Computed values

When the gas-phase EI fragmentation CHClBr2 + e⁻ → [CHClBr]⁺ + Br + 2e⁻ is calculated with r2SCAN-D4//ωB97X-D3(BJ), the thermochemical threshold energy at 0 K is 10.60 eV.
When a metal with a share of the trapped electrons at an O vacancy holding one H (charge -1; with two electrons trapped on metals) in low-density non-crystalline InGaZnO4 (mass density 4.75 g/cm³) is calculated with r2SCAN (remark: such values missed their lab check, which had only other elements; a learned potential made the glass; some sites may ionize in a larger cell; some sites aren't minima in HSE06; some sites include a lasting rearrangement of the glass; most sites are probably less stable than at charge +1), the size of the quadrupole coupling C_Q of ¹¹⁵In (mean over the 11 sites where it's bonded to 4 O) is 228 MHz.
We ran r2SCAN+rVV10 on α-cristobalite SiO2(101) with 4.9 F per nm², after adsorbing 3.7 HF per nm² (1.63 nm² cell) (remark: a rebuilt layer, which a real surface needn't reach; from a provisional projection) and found that its mean ICOHP of the intact back bonds to Si before the modification (lifted surface O bonded to 1 H of the added atoms) is -8.97 eV and its mean ICOHP of the intact back bonds to Si after the modification (lifted surface O bonded to 1 H of the added atoms) is -9.58 eV.
When an O atom (bonded to 3 In; to 4 In without the defect; 1.78 Å from the defect) at an O vacancy (charge +2; the missing O was bonded to 4 In; nearest metals In at 2.1 Å, In at 2.2 Å, In at 2.9 Å, In at 3.0 Å and In at 3.9 Å) in non-crystalline In2O3 is calculated with r2SCAN (remark: not checked against measurements; a learned potential made the glass; without the cell's charged background, about 0.2 eV higher per unit of positive charge; with the core hole its sign may differ), the initial-state O 1s binding-energy shift (relative to its element's mean in the defect-free film) is 0.27 eV and the initial-state O 1s binding-energy shift (relative to the same atom without the defect) is 0.37 eV.